When a Ga atom (neighbours O at 1.84, 1.85, 1.89 and 1.97 Å; nearest metal In at 3.06 Å; 1.76 Å from the defect) at an O vacancy (charge +1; the missing O was bonded to 2 Ga and 1 Zn; nearest metals Ga at 1.8 Å, Ga at 1.8 Å, Zn at 2.2 Å, Ga at 3.2 Å and In at 3.4 Å) in a-InGaZnO4 at a low density of 5.24 g/cm³ is calculated with LAK on r2SCAN geometries (remark: a learned potential made the glass; this form is never the stable one in HSE06), the site-projected s spin magnetisation (PAW sphere) is 0.016 electrons, the p-projected spin density integrated over the atomic PAW sphere is 0.023 electrons and the d spin density integrated over the atom's PAW sphere is 0.011 electrons.